Within vdW-DF, NbMoCuAl5 [Pmm2] is found to have a DOS near E$_F$ (about ±0.2 eV) of 0.336 states/eV per atom.
AlInTeS5 [P1] (on the lattice of InGaTeS5) was studied in DD-RSH-CAM+SOC, where its calculated minimum direct energy gap equals 3.186 eV.